Calculated properties

Task: estimate the HSE06 result for Cd2Mg2SeTe3 in R3m.
Answer: electron effective mass 0.15 electron masses

Q: What does LMBJ give for ZnPSeS2 in C2/m?
A: The electron effective mass is 0.36 electron masses.

Q: What does r2SCAN give for Mg6SeTe5 in R3?
A: The electron effective mass is 0.21 electron masses.

Task: estimate the TASK result for RbBiSe2 in R-3m.
Answer: electron effective mass 0.25 electron masses